Computed values

Formula & Symmetry & System & Functional & Remark & Result \\
\hline
PbSe & - & sheet & HSE06 & - & calculated E_g (direct) 2.740 eV \\
monoclinic In₂Al₂As₃Sb & C2 & - & PBEsol & - & density ρ 4.871 g/cm³; average nearest-neighbor distance ⟨d_NN⟩ 2.530 Å; unit-cell parameter a 13.32 Å; b lattice parameter 5.996 Å; c-axis lattice parameter 6.000 Å; lattice angle β of the conventional cell 116.3 deg \\
orthorhombic VGeO₄ & Cmmm & (1,1) superlattice & r²SCAN & doubtful: it includes the strain energy of another functional's geometry & heat of formation -2.2 eV/atom \\
indium monosulfide & - & nanosheet, 2L, parallel orientation, S eclipsing S & PBE+D3(BJ) & - & ionisation energy 6.2 eV \\